Q: What does r2SCAN+rVV10 give for the reaction [C2H3O2]* + Mo(CO)6 → [C2H3O2]Mo(CO)5* + CO at a full inhibitor layer of acetic acid (bound by AcOH → C2H3O2* + ½ H2; 5.6 per nm²) on clean TiN(100) (1.78 nm² surface unit cell) (remark: other bonds change too)?
A: The Mo–O distance between the reacting atoms in the transition state is 2.63 Å and the Mo–C distance between the reacting atoms in the transition state is 2.68 Å.